- wurtzite ZnS (P63mc): r²SCAN highest Gamma-point phonon wavenumber of the calculated cell 340.3 cm-1